Simulation summary

When Al2(HPO3)3 (space group P63/m) is calculated with r2SCAN meta-GGA (remark: without LO-TO splitting), the highest zone-center phonon is 2544 cm⁻¹.

We ran HSE06+SOC on Sc2S3 (space group C2/m) and found that its undoped conductivity over relaxation time (best conducting, 900 K) is 7.2e-05 ×10¹⁸ per Ω m s, its undoped conductivity over relaxation time (second, 900 K) is 6.3e-05 ×10¹⁸ per Ω m s and its undoped conductivity over relaxation time (third, 900 K) is 5.9e-05 ×10¹⁸ per Ω m s.